formula & theory & transition-state C–C bond length for the bond being broken [angstrom] & abs(ν$_{imag}$) at the TS, rigid slab [cm⁻¹] & net Bader charge on the adsorbate in the activated complex [e] & ΔZPE‡ (forward) [eV] \\
\hline
CH$_{2}$C* → CH$_{2}$* + C* on Si-terminated PtSi(011) (b < a < c setting) & rev-vdW-DF2 & 2.51 & 256 & -2.19 & -0.10 \\